First-principles data

| formula | case | theory | remark | result |
|---|---|---|---|---|
| the aqueous reaction H2O + GeH(GeH3)3 → GeH4 + GeH(OH)(GeH3)2 | undissociated molecules at 1 mol/L in pure water, no explicit solvent | ωB97M-V/C-PCM//B3LYP-D4 | checked against only a few measurements | G(products) − G(reactants) at 25 °C 16.1 kJ mol⁻¹ |
| Ru(acac)3 adsorbed on Ru(0001) precovered with 3.8 NH per nm² | 1.59 nm² cell, acac: acetylacetonate | RPBE//rev-vdW-DF2 | the same calculation in rev-vdW-DF2 missed its lab check on clean surfaces | chemisorption or physisorption energy (negative if bound) 2.20 eV; shift in adsorption energy vs. the clean surface (positive if weaker) 1.15 eV |
| amorphous phase of In-Ga-Zn-O with 3:2:1 cation stoichiometry | In atom (neighbours O at 2.12, 2.16, 2.16 and 2.22 Å; H at 1.79 Å; nearest metal In at 3.23 Å; 1.79 Å from the defect) at an O vacancy holding one H (charge -1; as H on metal; the missing O was bonded to 2 In, 1 Ga and 1 Zn; nearest metals Ga at 2.1 Å, In at 2.1 Å, Zn at 2.4 Å, In at 2.5 Å and In at 3.6 Å) | r2SCAN meta-GGA | not checked against measurements; a learned potential made the glass; metals trap two of the electrons, and in HSE06 such forms are almost never as stable as charge +1; includes a lasting rearrangement of the glass; without the cell's charged background, about 0.2 eV higher per unit of positive charge; with the core hole its sign may differ | initial-state ΔBE(In 1s) vs. the In mean in the defect-free film -0.07 eV; initial-state In 1s core-level binding energy shift relative to the same atom in the defect-free structure -0.42 eV |
| N_O in amorphous In-Ga-Zn-O (In:Ga:Zn = 1:1:4) | O site, first-shell Zn at 1.94, 1.99, 2.01 and 2.02 Å in the undefected cell | DD-PBE0 | a learned potential made the glass; not checked against measurements, and a related check on crystals missed; a single hole may be bound too weakly; one site in one model; may include the glass's own relaxation; includes a lasting rearrangement of the glass | U_eff 0.00 eV |
| low-density amorphous structure of InGaZnO4 at 4.75 grams per cubic centimetre | O atom (bonded to 2 In and 1 Ga at 1.90 to 2.14 Å), defect-free quenched configuration #5 | LAK on r²SCAN geometries | such values missed their lab check; a learned potential made the glass | ¹⁷O C_Q 2.85 MHz |
| gaseous TaCl3Br⁻ | triplet, anion of: bromotrichlorotantalum | ωB97X-D3(BJ) | a ground state's spin is unsure | net atomic charge of tantalum in the Hirshfeld scheme 0.29 e; Hirshfeld charge q(Cl) per atom -0.32 e; net atomic charge of bromine in the Hirshfeld scheme -0.33 e; Hirshfeld spin on Ta 1.57; Hirshfeld spin population on each Cl atom 0.10; Hirshfeld spin on Br 0.11 |
| Mo_4 on tetragonal W2N (β-Mo2N type), clean (001) surface | minimum-energy configuration found, non-reacted with the surface | GGA-PBEsol | the same calculation in r2SCAN+rVV10 missed its lab check; rests on an intact structure that is metastable against reacting with the surface; the surface is metastable, as it has a lower form | binding energy per atom relative to isolated adatoms (positive = bound) 0.71 eV; dissociation energy for loss of one atom as an isolated adatom 1.28 eV; ΔE per atom relative to bulk metal 1.16 eV; per-atom atomisation energy of the adsorbed cluster into gas-phase atoms, leaving the clean slab 5.96 eV; energy required to break up into separate 2- and 2-atom clusters on the surface 2.05 eV |
| polar orthorhombic (Pca21) HfO2 with Sc on 12.5% of the cation sites and compensating vacancies on 3.12% of the O sites | (001) film at -2% biaxial strain, one quasi-random Hf28Sc4O62 cell | HSE06 on r²SCAN+rVV10 geometries | not checked against measurements | computed energy gap (counting any defect levels) 5.4 eV |